Simulation summary

Calculations on BaFe2O4·H2O in Cm with r²SCAN+rVV10 yield a maximum local moment m_max of 3.44 μB, a μ_0M_s of 0.00 T and a min(E_non-FM) − E_FM of -474.2 meV per magnetic atom.